Simulation summary

Calculations on an O atom (bonded to 2 Ga and 2 Zn; 3.39 Å from the defect) at an O vacancy holding one H (charge +1; as H on metal; the missing O was bonded to 2 In and 1 Ga; nearest metals Ga at 1.8 Å, In at 2.0 Å, In at 2.4 Å, Zn at 3.2 Å and Zn at 3.3 Å) in InGaZnO₄ (amorphous, quench rate = 3 K/ps) with DFT-r2SCAN (remark: not checked against measurements; a learned potential made the glass; without the cell's charged background, about 0.2 eV higher per unit of positive charge; with the core hole its sign may differ) yield an O 1s XPS binding energy shift (initial-state approximation) referenced to the mean of all O sites in the defect-free film of 0.68 eV and an initial-state chemical shift of the O 1s XPS binding energy from the same atom's defect-free value of 0.09 eV.
Calculations on a Ru atom (in a molecule with no bond to the surface; bonded to 7 C) of intact adsorbed tricarbonyl(1,3-cyclohexadiene)ruthenium on amorphous SiO2 with 4.1 OH per nm² (coverage 0.69 per nm²) with HSE06 ΔSCF on r2SCAN+rVV10 geometries (remark: not checked against measurements; one small patch, and a learned potential made the glass; the surface is metastable, as it has a lower form; less sure for a transition metal in a compound) yield a core-level Ru 3d5/2 binding-energy shift (relative to Ru bonded to 7 C in gaseous Ru(chd)(CO)3) of -0.30 eV.
Calculations on boron in an interstitial position in diamond cubic Si (most stable configuration of each charge state) with DD-r2SCAN yield an ε(1+/1−) − Ev of 0.84 eV, a ∂(ε(+1/-1) − E_VBM)/∂P of 14 meV/GPa and a rate of change with pressure of EC − ET for the (+1/-1) level of -31 meV/GPa.
Calculations on the reaction Ru(PhEt)(chd)(g) → Ru(s) + cyclo[C(CHCH2)CHCHCHCHCH](g) + C6H6(g) + 2 H2(g) (PhEt: ethylbenzene, chd: 1,3-cyclohexadiene) with ωB97M(2) with measured sublimation enthalpies (remark: the same calculation in ωB97M-V missed its lab check) yield a heat of reaction at 298 K (ΔH) of 0.93 eV.
Calculations on a C atom (bonded to 3 H and C) of intact adsorbed Si(nPr)(OMe)3 on HfO₂(1̄11) (monoclinic, hydroxylated, 2.3 terminal OH nm⁻² + 2.3 bridging OH nm⁻²) (coverage = 0.76/nm2) with HSE06 ΔSCF on r2SCAN+rVV10 geometries (remark: not checked against measurements) yield a core-level C 1s binding-energy shift (relative to C bonded to 3 H and C in gaseous Si(nPr)(OMe)3) of -0.61 eV.